{"compound": "BaCuBiTe3", "space_group": "P-1, triclinic", "system": "titanium replacing bismuth, 1 in 6", "method": "BEEF-vdW", "remark": "doubtful: it includes the strain energy of another functional's geometry", "energy of substitution [eV]": -0.82}
{"compound": "MnRu2Sb", "space_group": "Fm-3m, cubic", "system": "iron replacing manganese, 1 in 8", "method": "r2SCAN", "energy of substitution [eV]": 0.43}
{"compound": "SrCa5Se6", "space_group": "C2/m", "system": "As substituting for Se (site 1 of 2), 1 in 18", "method": "MACE-MPA-0 (machine-learned potential)", "energy of substitution [eV]": 2.02}
{"compound": "MgZn4O5", "space_group": "R3m", "system": "Cl substituting for O (site 2 of 5), 1 in 20", "method": "PBEsol", "remark": "doubtful", "energy of substitution [eV]": 2.27}